DFT results

formula & space group & functional & lattice constant a [Å] & cell length c [Å] & mass per unit volume [g/cm3] & mean NN distance [Å] \\
\hline
Al₃AsSb₂ & P6₃mc & r²SCAN & 4.238 & 20.98 & 4.063 & 2.567 \\